First-principles data

1. CHF<sub>3</sub> on fluorinated rutile TiO<sub>2</sub>(110) (5.2 terminal F and 5.2 bridging F per nm²), molecular adsorbate, areal density 0.87 nm⁻²: r2SCAN+rVV10 (remark: the surface is metastable, as it has a lower form) closest-contact distance between adsorbate F and surface Ti atoms not bonded to each other 3.62 Å, largest Δd(C-F) on adsorption 0.006 Å, largest Δd(C-H) on adsorption -0.002 Å